Ni3Sb4 (space group C2/m), at 7.5 GPa | HSE06 hybrid DFT | density of states N(E) averaged over approximately E_F ± 0.2 eV: 0.339 states/eV per atom